Relaxed structures from a DFT study of Ni on Ga's site at the Ga core of the Frank partial of vacancy type in GaAs (F-43m)

They can include metastable forms and reference structures, such as a clean host or a free molecule. Learned potentials proposed many of the starting structures, and made any amorphous part.

The defect in the dipole's cell (As308Ga307Ni, charge -2, net moment 1 μB), relaxed in r2SCAN:
616
Lattice="21.3215 -21.2769 -1.8854 20.0624 21.2769 1.9412 0 0 16.0337" pbc="T T T"
Ga 26.291 -11.029 0.028
As 26.301 -8.575 0.031
Ga 28.553 -7.595 0.004
Ga 7.864 -6.642 0.044
As 21.709 -5.31 0.05
As 28.552 -5.195 0.007
Ga 24.011 -4.539 0.037
As 7.915 -4.17 0.032
Ga 30.604 -3.839 0.011
Ga 10.278 -3.616 -0.031
Ga 3.352 -2.957 0.031
As 24.092 -2.108 0.027
As 3.497 -0.471 0.043
As 37.708 -0.357 0.05
As 19.101 -18.346 0.092
Ga 21.485 -17.58 0.094
As 21.58 -15.117 0.073
Ga 23.937 -14.333 0.06
Ga 16.935 -14.108 0.078
As 23.97 -11.871 0.05
As 16.996 -11.64 0.07
Ga 19.342 -10.95 0.065
Ga 12.427 -10.407 0.078
As 19.377 -8.5 0.062
As 12.445 -7.95 0.089
Ga 21.701 -7.754 0.051
Ga 14.813 -7.39 0.06
As 33.038 -7.406 0.069
Ga 35.258 -6.25 0.057
As 14.849 -4.958 0.062
Ga 17.197 -4.327 0.069
As 35.272 -3.731 0.064
Ga 37.627 -2.855 0.059
As 17.252 -1.908 0.094
Ga 29.548 -1.7 0.116
Ga 26.371 -1.252 0.059
Ga 19.572 -1.176 0.077
Ga 12.705 -0.593 0.097
Ga 14.956 2.122 0.217
As 12.601 1.739 0.87
Ga 9.471 7.588 1.792
As 27.798 -1.975 1.944
As 7.359 6.192 1.94
As 14.091 7.662 1.927
As 9.529 10.046 1.884
Ga 11.671 11.379 1.927
Ga 27.458 -14.275 2.036
As 27.475 -11.774 2.042
Ga 29.684 -10.582 2.02
As 29.756 -8.122 2.044
Ga 25.153 -7.762 2.038
As 25.16 -5.318 2.028
Ga 27.427 -4.391 2.011
As 4.506 -3.836 2.033
Ga 6.894 -3.165 2.034
As 7.173 -0.65 2.023
As 34.055 -0.309 2.044
Ga 4.812 0.32 2.021
As 23.004 1.171 2.048
Ga 25.32 1.942 2.037
As 4.968 2.822 2.011
As 32.144 3.449 2.032
Ga 7.374 3.616 2.018
Ga 34.522 4.013 2.027
As 25.311 4.353 2.021
As 18.54 4.523 2.043
Ga 27.666 4.9 2.028
Ga 20.831 5.298 2.026
As 34.644 6.506 2.013
As 27.727 7.342 2.005
As 20.847 7.739 1.992
Ga 30.103 7.856 2.008
Ga 23.163 8.475 1.996
Ga 16.338 8.587 1.964
As 30.122 10.317 1.998
As 23.188 10.92 1.981
As 16.306 11.028 1.952
Ga 25.529 11.597 1.988
Ga 18.611 11.865 1.965
As 25.562 14.048 1.978
As 18.636 14.321 1.957
Ga 20.975 15.103 1.966
As 21.045 17.563 1.96
As 22.677 -18.407 2.103
Ga 17.924 -17.498 2.094
As 25.117 -15.143 2.067
As 18.057 -15.017 2.081
Ga 20.416 -14.279 2.078
As 20.476 -11.816 2.068
As 13.544 -11.341 2.071
Ga 22.812 -11.043 2.056
Ga 15.895 -10.718 2.074
As 22.841 -8.588 2.051
As 15.922 -8.266 2.075
As 8.958 -7.569 2.055
Ga 18.271 -7.621 2.068
Ga 11.308 -6.965 2.064
Ga 31.855 -6.662 2.077
As 18.301 -5.184 2.073
As 11.325 -4.48 2.07
Ga 20.62 -4.454 2.062
As 31.797 -4.151 2.12
Ga 13.734 -4.114 2.068
Ga 34.007 -2.933 2.052
As 20.71 -2.017 2.07
As 13.708 -1.718 2.077
Ga 23.031 -1.261 2.06
Ga 16.087 -1.074 2.083
Ga 38.946 0.448 2.053
Ga 31.813 0.953 2.121
As 16.258 1.319 2.092
Ga 18.529 2.092 2.064
Ga 13.995 5.269 2.129
As 11.57 4.754 2.538
As 12.745 1.502 3.386
As 10.848 6.893 3.664
Ga 12.893 8.297 3.906
As 12.884 10.729 3.928
As 15.142 14.256 3.946
As 19.969 20.875 3.949
Ga 26.271 -11.024 4.045
As 26.283 -8.569 4.047
As 12.447 -7.94 4.045
Ga 28.495 -7.503 4.027
As 33.056 -7.429 4.042
As 28.534 -5.109 4.037
Ga 24.048 -4.545 4.049
As 35.265 -3.726 4.05
Ga 30.338 -3.349 4.041
Ga 3.352 -2.96 4.029
Ni 28.901 -1.478 4.038
Ga 26.474 -1.235 4.041
As 3.502 -0.475 4.001
As 30.525 0.184 4.05
Ga 1.16 0.396 3.996
Ga 35.348 0.495 4.036
Ga 21.875 2.009 4.05
Ga 15.043 2.114 4.028
As 8.554 2.619 4.046
As 35.611 3.035 4.033
Ga 3.745 3.657 3.996
As 28.751 4.036 4.031
As 21.92 4.446 4.036
Ga 31.123 4.466 4.037
Ga 24.23 5.182 4.039
Ga 17.435 5.347 4.046
As 31.204 6.929 4.017
Ga 33.567 7.471 4.02
As 24.274 7.616 4
As 17.44 7.78 3.987
Ga 26.618 8.262 3.987
Ga 19.738 8.584 3.998
As 26.643 10.7 3.986
As 19.749 11.033 3.975
Ga 29.015 11.245 4
Ga 15.127 11.781 3.953
Ga 22.076 11.794 3.983
As 22.12 14.252 3.973
Ga 24.473 14.966 3.983
Ga 17.459 15.13 3.957
As 17.5 17.598 3.951
Ga 19.865 18.397 3.958
As 19.102 -18.348 4.102
Ga 21.486 -17.585 4.107
As 21.576 -15.121 4.085
Ga 23.932 -14.338 4.075
Ga 16.936 -14.111 4.082
As 23.959 -11.875 4.063
As 16.999 -11.643 4.075
Ga 19.345 -10.948 4.073
Ga 12.433 -10.397 4.06
As 19.384 -8.497 4.07
Ga 21.711 -7.75 4.06
Ga 14.812 -7.371 4.085
Ga 7.857 -6.638 4.059
Ga 35.262 -6.244 4.057
As 21.733 -5.304 4.061
As 14.84 -4.933 4.094
Ga 17.192 -4.324 4.077
As 7.901 -4.163 4.063
Ga 37.62 -2.856 4.063
As 24.188 -2.111 4.053
As 17.251 -1.905 4.067
Ga 19.569 -1.171 4.056
Ga 12.709 -0.784 4.135
As 37.709 -0.358 4.054
Ga 8.248 0.117 4.148
As 26.412 1.151 4.054
As 19.569 1.262 4.092
As 15.171 4.508 4.088
Ga 10.269 -3.641 4.176
Ga 11.029 3.098 4.251
As 10.352 -1.221 4.815
Ga 28.707 1.696 4.763
Ga 9.554 7.352 5.786
As 9.596 9.899 5.831
As 7.347 6.157 5.901
As 13.991 7.534 5.938
Ga 11.676 11.352 5.925
Ga 27.492 -14.296 6.047
As 27.49 -11.791 6.034
Ga 29.713 -10.627 5.951
As 29.768 -8.151 5.991
Ga 31.854 -6.662 6.002
As 31.798 -4.148 5.968
As 4.47 -3.851 6.041
Ga 23.008 -1.272 6.044
Ga 4.665 0.342 6.03
Ga 31.896 0.819 5.98
As 22.957 1.159 6.049
Ga 25.241 1.905 6.043
As 4.95 2.825 5.999
As 32.145 3.384 6.018
Ga 7.374 3.61 6.018
Ga 34.509 4.006 6.032
As 25.346 4.336 6.027
Ga 27.689 5.013 6.001
Ga 20.816 5.286 6.041
As 34.644 6.501 6.025
As 27.715 7.423 6.003
As 20.86 7.731 5.998
Ga 30.105 7.873 6.015
Ga 16.25 8.52 5.98
Ga 23.173 8.475 6.002
As 30.129 10.33 6.008
As 23.19 10.918 5.989
As 16.281 10.983 5.962
Ga 25.535 11.578 5.995
Ga 18.59 11.844 5.975
As 25.562 14.034 5.99
As 18.625 14.306 5.964
Ga 20.966 15.095 5.972
As 21.042 17.558 5.963
As 22.689 -18.405 6.114
Ga 17.924 -17.496 6.102
As 25.135 -15.143 6.075
As 18.054 -15.014 6.09
Ga 20.412 -14.278 6.086
As 20.474 -11.815 6.078
As 13.533 -11.321 6.077
Ga 22.808 -11.041 6.067
Ga 15.893 -10.732 6.079
As 22.839 -8.585 6.067
As 15.924 -8.286 6.077
Ga 25.15 -7.758 6.054
As 8.971 -7.576 6.061
Ga 18.269 -7.626 6.075
Ga 11.356 -7.093 6.077
As 25.16 -5.315 6.068
As 18.297 -5.191 6.076
As 11.41 -4.664 6.084
Ga 20.615 -4.46 6.063
Ga 27.426 -4.385 6.062
Ga 13.746 -4.011 6.101
Ga 6.836 -3.166 6.064
Ga 34.023 -2.954 6.052
As 20.682 -2.026 6.06
As 27.816 -1.973 6.134
As 13.857 -1.566 6.142
Ga 16.207 -1.033 6.086
As 6.924 -0.634 6.084
As 34.127 -0.344 6.052
Ga 38.954 0.446 6.059
As 16.06 1.371 6.134
Ga 18.396 2.106 6.079
As 18.512 4.534 6.069
Ga 13.898 5.085 6.074
As 12.108 3.439 6.387
Ga 28.632 1.789 7.245
As 10.383 -1.185 7.342
As 10.702 6.877 7.84
Ga 12.828 8.221 7.934
As 12.868 10.681 7.93
As 15.136 14.25 7.949
Ga 26.291 -11.029 8.046
Ga 28.552 -7.597 8.028
As 33.04 -7.408 8.012
As 7.915 -4.17 8.048
Ga 10.278 -3.615 7.985
Ga 3.352 -2.957 8.046
Ga 29.551 -1.708 7.984
Ga 26.369 -1.249 7.999
Ga 8.334 0.213 7.963
Ga 1.159 0.398 8.035
As 30.555 0.48 8.032
As 26.409 1.14 8.034
As 8.585 2.828 8.044
As 35.61 3.036 8.037
Ga 3.766 3.657 8.005
As 28.738 4.091 8.001
As 21.928 4.443 8.038
Ga 31.126 4.456 8.005
Ga 24.235 5.183 8.014
As 31.206 6.924 8.016
Ga 33.564 7.485 8.022
As 24.272 7.616 8.012
As 17.448 7.78 7.981
Ga 26.617 8.252 8.023
Ga 19.744 8.581 7.991
As 26.64 10.691 8.008
As 19.749 11.029 7.98
Ga 29.01 11.242 8.01
Ga 15.107 11.767 7.956
Ga 22.074 11.79 7.989
As 22.111 14.245 7.98
Ga 24.46 14.955 7.987
Ga 17.456 15.128 7.964
As 17.502 17.599 7.954
Ga 19.872 18.4 7.965
As 19.994 20.879 7.957
As 19.102 -18.345 8.108
Ga 21.486 -17.58 8.11
As 21.58 -15.117 8.089
Ga 23.937 -14.333 8.077
Ga 16.938 -14.107 8.094
As 23.97 -11.871 8.067
As 16.997 -11.64 8.087
Ga 19.342 -10.95 8.082
Ga 12.427 -10.408 8.094
As 26.3 -8.576 8.052
As 19.377 -8.5 8.08
As 12.444 -7.951 8.106
Ga 21.701 -7.753 8.071
Ga 14.813 -7.391 8.076
Ga 7.864 -6.642 8.06
Ga 35.259 -6.251 8.064
As 21.709 -5.31 8.073
As 28.552 -5.198 8.054
As 14.848 -4.958 8.078
Ga 24.011 -4.539 8.062
Ga 17.196 -4.327 8.082
Ga 30.606 -3.847 8.077
As 35.275 -3.732 8.055
Ga 37.629 -2.855 8.07
As 24.093 -2.108 8.068
As 17.252 -1.908 8.102
Ga 19.572 -1.177 8.077
Ga 12.705 -0.593 8.112
As 3.498 -0.47 8.059
As 37.711 -0.358 8.068
Ga 35.352 0.5 8.057
As 19.573 1.256 8.052
Ga 21.876 2.006 8.053
As 15.112 4.524 8.116
Ga 17.391 5.349 8.078
Ga 14.957 2.12 8.232
Ga 10.729 4.373 8.157
As 12.601 1.739 8.886
Ga 9.471 7.589 9.8
As 14.091 7.662 9.937
As 9.529 10.046 9.883
Ga 11.672 11.379 9.913
Ga 29.692 -10.615 10.032
Ga 27.429 -4.375 10.044
As 4.505 -3.837 10.049
As 7.174 -0.65 10.04
Ga 4.813 0.32 10.038
Ga 31.863 0.971 10.043
Ga 25.312 1.939 10.044
As 4.968 2.822 10.027
As 32.151 3.461 10.036
Ga 7.375 3.617 10.034
Ga 34.532 4.018 10.04
As 25.304 4.351 10.038
Ga 27.655 4.905 10.024
Ga 20.831 5.298 10.04
As 7.36 6.192 9.953
As 34.646 6.51 10.029
As 27.726 7.345 10.017
As 20.847 7.739 10.008
Ga 30.103 7.853 10.021
Ga 23.163 8.476 10.012
Ga 16.338 8.587 9.978
As 30.122 10.314 10.015
As 23.187 10.921 9.998
As 16.306 11.028 9.964
Ga 25.529 11.595 10.001
Ga 18.612 11.865 9.98
As 25.563 14.047 9.993
As 18.636 14.321 9.97
Ga 20.975 15.103 9.982
As 21.045 17.563 9.974
As 22.677 -18.407 10.119
Ga 17.929 -17.497 10.111
As 25.117 -15.145 10.084
As 18.058 -15.016 10.098
Ga 20.418 -14.278 10.095
Ga 27.459 -14.283 10.052
As 20.478 -11.814 10.085
As 27.476 -11.785 10.057
As 13.542 -11.342 10.088
Ga 22.815 -11.041 10.073
Ga 15.894 -10.72 10.091
As 22.844 -8.585 10.071
As 15.919 -8.268 10.092
As 29.77 -8.162 10.05
Ga 25.157 -7.758 10.056
As 8.957 -7.569 10.071
Ga 18.267 -7.624 10.085
Ga 11.307 -6.965 10.081
Ga 31.908 -6.78 10.059
As 25.162 -5.311 10.06
As 18.293 -5.187 10.089
As 11.324 -4.48 10.086
Ga 20.609 -4.455 10.079
As 31.915 -4.286 10.076
Ga 13.733 -4.114 10.083
Ga 6.894 -3.165 10.051
Ga 34.067 -2.946 10.067
As 20.678 -2.018 10.081
As 27.71 -1.946 10.055
As 13.708 -1.718 10.091
Ga 22.985 -1.254 10.066
Ga 16.086 -1.074 10.094
As 34.07 -0.316 10.061
Ga 38.948 0.449 10.068
As 22.994 1.175 10.062
As 16.257 1.319 10.109
Ga 18.528 2.091 10.077
As 18.54 4.523 10.059
Ga 13.995 5.268 10.142
As 11.57 4.754 10.55
As 12.746 1.502 11.403
As 10.847 6.893 11.675
Ga 12.893 8.297 11.914
As 12.882 10.73 11.925
Ga 28.524 -7.575 12.044
Ga 3.352 -2.961 12.045
Ga 29.503 -1.707 12.033
As 3.503 -0.476 12.017
Ga 1.161 0.395 12.013
Ga 15.043 2.116 12.046
As 35.613 3.039 12.05
Ga 3.745 3.654 12.013
As 31.206 6.927 12.034
Ga 33.569 7.472 12.036
As 24.273 7.618 12.016
As 17.438 7.78 12.004
Ga 26.615 8.265 12
Ga 19.737 8.583 12.014
As 26.642 10.702 12.001
As 19.748 11.032 11.992
Ga 29.016 11.244 12.016
Ga 15.127 11.777 11.966
Ga 22.074 11.794 12
As 15.144 14.252 11.953
As 22.119 14.252 11.99
Ga 24.473 14.965 11.999
Ga 17.461 15.129 11.971
As 17.505 17.597 11.962
Ga 19.869 18.397 11.973
As 19.97 20.875 11.966
As 19.103 -18.347 12.12
Ga 21.487 -17.584 12.124
As 21.578 -15.12 12.102
Ga 23.934 -14.339 12.092
Ga 16.937 -14.112 12.1
As 23.962 -11.875 12.08
As 16.997 -11.645 12.092
Ga 19.343 -10.951 12.09
Ga 26.278 -11.032 12.062
Ga 12.433 -10.397 12.077
As 26.288 -8.576 12.064
As 19.379 -8.501 12.087
As 12.445 -7.94 12.062
Ga 21.704 -7.755 12.077
As 33.084 -7.477 12.06
Ga 14.81 -7.372 12.102
Ga 7.857 -6.638 12.076
Ga 35.28 -6.265 12.075
As 21.715 -5.311 12.078
As 28.513 -5.183 12.054
As 14.835 -4.935 12.111
Ga 24.021 -4.543 12.066
Ga 17.187 -4.325 12.094
As 7.901 -4.163 12.08
Ga 30.566 -3.859 12.057
As 35.297 -3.74 12.068
Ga 37.644 -2.854 12.081
As 24.088 -2.111 12.07
As 17.237 -1.905 12.084
Ga 26.366 -1.26 12.063
Ga 19.55 -1.168 12.073
As 37.712 -0.357 12.072
As 30.535 0.48 12.061
Ga 35.353 0.502 12.056
As 26.395 1.131 12.063
As 19.563 1.263 12.108
Ga 21.867 2.013 12.065
As 8.555 2.618 12.062
As 28.735 4.1 12.055
As 21.917 4.45 12.053
As 15.169 4.511 12.105
Ga 31.123 4.463 12.054
Ga 24.228 5.185 12.057
Ga 17.434 5.347 12.063
Ga 10.269 -3.641 12.193
Ga 12.711 -0.783 12.152
Ga 8.248 0.116 12.165
Ga 11.03 3.101 12.266
As 10.354 -1.221 12.833
Ga 28.613 1.806 12.821
Ga 9.56 7.336 13.803
As 9.602 9.877 13.848
As 7.348 6.15 13.918
Ga 11.692 11.313 13.942
Ga 29.721 -10.659 13.973
As 29.783 -8.189 14.018
As 31.912 -4.277 14.045
Ga 4.665 0.34 14.047
As 4.95 2.823 14.016
As 32.149 3.399 14.048
Ga 7.375 3.605 14.035
As 25.342 4.333 14.043
Ga 27.675 5.046 14.037
As 34.644 6.502 14.044
As 27.71 7.447 14.026
As 13.985 7.542 13.955
As 20.859 7.731 14.015
Ga 30.106 7.873 14.033
Ga 16.247 8.521 13.997
Ga 23.172 8.476 14.019
As 30.129 10.33 14.024
As 23.189 10.92 14.006
As 16.277 10.983 13.979
Ga 25.534 11.578 14.013
Ga 18.588 11.843 13.992
As 25.562 14.034 14.007
As 18.623 14.306 13.981
Ga 20.965 15.095 13.989
As 21.042 17.558 13.98
As 22.689 -18.406 14.132
Ga 17.924 -17.496 14.121
As 25.135 -15.146 14.093
As 18.054 -15.014 14.108
Ga 20.413 -14.277 14.104
Ga 27.493 -14.304 14.065
As 20.475 -11.814 14.095
As 27.491 -11.801 14.053
As 13.532 -11.322 14.095
Ga 22.811 -11.039 14.085
Ga 15.892 -10.734 14.096
As 22.843 -8.582 14.081
As 15.921 -8.288 14.093
Ga 25.155 -7.753 14.069
As 8.971 -7.576 14.078
Ga 18.265 -7.629 14.092
Ga 11.356 -7.093 14.094
Ga 31.905 -6.775 14.053
As 25.163 -5.306 14.07
As 18.288 -5.194 14.093
As 11.41 -4.664 14.101
Ga 20.604 -4.461 14.081
Ga 27.429 -4.366 14.062
Ga 13.746 -4.011 14.119
As 4.47 -3.851 14.059
Ga 6.836 -3.166 14.081
Ga 34.08 -2.961 14.071
As 20.649 -2.027 14.083
As 27.731 -1.941 14.053
Ga 22.961 -1.265 14.07
Ga 16.207 -1.031 14.109
As 6.925 -0.635 14.101
As 34.127 -0.346 14.069
Ga 38.956 0.447 14.079
Ga 31.92 0.85 14.073
As 22.945 1.164 14.067
Ga 25.231 1.9 14.056
Ga 18.395 2.107 14.099
Ga 34.518 4.009 14.053
As 18.511 4.534 14.088
Ga 13.895 5.091 14.091
Ga 20.815 5.287 14.06
As 13.857 -1.566 14.162
As 16.059 1.372 14.152
As 12.108 3.442 14.403
Ga 28.619 1.802 15.297
As 10.383 -1.185 15.36
As 10.702 6.875 15.864
Ga 8.334 0.213 15.981
As 26.396 1.137 16.047
Ga 3.765 3.655 16.022
As 28.734 4.108 16.023
Ga 31.125 4.458 16.045
Ga 24.236 5.183 16.034
As 31.205 6.925 16.036
Ga 33.564 7.485 16.042
As 24.271 7.616 16.029
As 17.446 7.781 15.998
Ga 12.827 8.22 15.96
Ga 19.742 8.581 16.009
As 12.865 10.681 15.968
As 26.639 10.697 16.029
As 19.748 11.029 15.997
Ga 29.01 11.243 16.027
Ga 15.106 11.763 15.977
Ga 22.073 11.79 16.007
As 15.137 14.246 15.977
As 22.11 14.245 15.997
Ga 24.459 14.955 16.004
Ga 17.457 15.127 15.984
As 17.506 17.598 15.978
Ga 19.875 18.4 15.984
As 19.995 20.878 15.974
Ga 1.159 0.397 16.053
As 30.542 0.495 16.079
Ga 35.347 0.499 16.091
As 19.574 1.256 16.073
Ga 21.877 2.007 16.078
As 8.585 2.827 16.063
As 35.61 3.035 16.059
As 21.928 4.444 16.059
As 15.11 4.527 16.134
Ga 17.389 5.35 16.097
Ga 26.614 8.259 16.051
Ga 10.73 4.371 16.178
